First-principles data

We ran HISS on Sn substituting for Pd (next to 2 Pd and 8 Ti) in Ti3Pd5 (space group P4/mmm) (1 in 20) and found that its density of states within about 0.4 eV of the Fermi level is 0.393 states/eV per atom.
When a Ga2Al3PAs4(100) slab (space group Imm2) (8.0 Å slab) is calculated with r2SCAN meta-GGA, the surface energy is 0.82 J/m².
When a film with its surfaces parallel to the (10-10) planes of intermetallic Mg6MnGa2 (around 14 Å in thickness, indices relative to the ordered structure's axes) is calculated with HSE12s (remark: not the ground state; doubtful), the work function is 3.88 eV.
We ran DFT (PBEsol) on Sb substituting for S (site 2 of 3) in Zn6S3Se2Te (space group Cm) (1 in 9) (remark: doubtful) and found that its net spin moment of the cell is 0.292 μB and its largest spin moment on one atom is 0.059 μB.
We ran SevenNet-0 (machine-learned potential) on intermetallic TiCo6Sn6 (space group P6/mmm) and found that its formation energy is -0.13 eV per atom.
When a (010) film of RbCo3O6 (about 13 Å thick (on the ordered crystal's own axes), with Rh for the outermost Co) is calculated with HSE12, the electron affinity is 3.55 eV.
We ran r2SCAN+SOC on a neutral Ga-on-C antisite in Ti2GaC (space group R-3m) (28-atom cell) and found that its density of states within about 0.4 eV of the Fermi level is 0.416 states/eV per atom.
When Ba2Cu4SnGe3 (barium copper tin germanide) (space group C222) is calculated with DFT (PBEsol), the density of states within about 0.4 eV of the Fermi level is 0.500 states/eV per atom.
We ran DFT (PBEsol) on a neutral O vacancy in H4FeO2Br2 (space group C2/m) (36-atom cell) and found that its net spin moment of the cell is 16 μB and its largest spin moment on one atom is 3.398 μB.
We ran HSE06 hybrid DFT on a μ-Nb6Ni7(10-11) slab (8.2 Å slab) and found that its density of states within about 0.2 eV of the Fermi level is 0.767 states/eV per atom.
We ran r2SCAN meta-GGA on the (11-20) surface plane of TiTa2WN4 (titanium tantalum tungsten nitride) (space group P3m1) (7.2 Å slab) and found that its density of states within about 0.2 eV of the Fermi level is 0.549 states/eV per atom.
When the (10-11) surface plane of SrMn2F6 (strontium manganese fluoride) (space group P-31m) (3.5 Å slab) is calculated with r2SCAN+rVV10 (remark: doubtful: the result may have an error that comes from the set-up or the analysis), the largest spin moment on one atom is 4.311 μB.
When a neutral Te vacancy in MnTe2 (space group Cmcm) (24-atom cell, Te-rich) is calculated with r2SCAN+rVV10, the formation energy is 0.55 eV.
We ran HSE06 hybrid DFT on Cu6TaVTe8 (space group P-4m2) and found that its calculated widest gap near the Fermi level is 1.430 eV and its calculated gap between filled and empty levels is 1.430 eV.
When Al incorporated on the Ga sublattice (site 1 of 2) in ScInGaN3 (scandium indium gallium nitride) (space group C2/m) (site fraction 1/4) is calculated with DFT (PBEsol), the substitution energy is -2.01 eV.
When Ruddlesden-Popper Ba2ZrO4 is calculated with HLE17, the calculated widest gap near the Fermi level is 3.517 eV and the calculated gap between filled and empty levels is 3.517 eV.
When Al incorporated on the Ga sublattice (5-fold site) in intermetallic SrAu2Ga2 (space group Cmme) (site fraction 1/12) is calculated with GAM, the density of states within about 0.4 eV of the Fermi level is 0.441 states/eV per atom.
We ran vdW-DF-cx on Hg incorporated on the Al sublattice (site 1 of 5) in titanium trialuminide (TiAl3) (space group I4/mmm) (x_Hg = 4.17%) and found that its density of states within about 0.4 eV of the Fermi level is 0.420 states/eV per atom.
When the (100) surface of AgIBr2 (space group C2/m) (14.7 Å film) is calculated with sX-LDA, the electron affinity is 5.35 eV.
When a FeB-type zirconium monosilicide(110) slab (9.9 Å slab) is calculated with r2SCAN meta-GGA, the mean distance to the nearest neighbour is 2.565 Å, the distance between the film's outermost nuclei is 9.751 Å and the shortest distance between two atoms is 2.365 Å.
We ran HSE06 hybrid DFT on the (001) surface of Ac2Cu2O5 (space group C2/m) (9.8 Å film) and found that its calculated band gap is 0.00 eV.
We ran HSE06 hybrid DFT on the (11-20) surface plane of CdSnS2 (cadmium tin sulfide) (space group P63mc) (6.0 Å slab) and found that its calculated band gap is 2.52 eV.
When neutral antisite Te on the Cd sublattice (site 2 of 3) in PbCdSeTe (space group P1) (cell size N_atoms = 36) is calculated with rVV10, the mean outward shift of the defect site's first shell of neighbours is 0.386 Å and the largest shift of a host atom is 0.827 Å.
We ran mTASK on the (110) surface plane of MgCd2Se3 (magnesium cadmium selenide) (space group C2/m) (11.2 Å slab) and found that its calculated band gap is 2.06 eV.